Calculated properties

With HSE06 on r2SCAN geometries, we obtain for an O atom (bonded to 1 In and 2 Zn at 1.96 to 2.06 Å) in low-density a-InGaZnO₄ (ρ = 5.53 g/cm³) (defect-free, quenched sample 5) (remark: such values missed their lab check; a learned potential made the glass; the sign means little, as η is near 1) a nuclear quadrupole coupling constant C_Q of ¹⁷O of -5.46 MHz.